Simulation summary

grain boundary diffusion of Sb along the Σ5 (210)[001] symmetric tilt grain boundary in fcc Ir | DFT (PBEsol) (remark: the same calculation in r2SCAN missed its lab check) | substitutional Sb energy relative to the most stable Sb site there: 0.00 eV | relative energy of the substitutional Sb–vacancy pair on Ir sites, referenced to the most stable Sb state there: 0.18 eV | energy difference between the Sb interstitial or interstitialcy and the most stable state of Sb there: 1.83 eV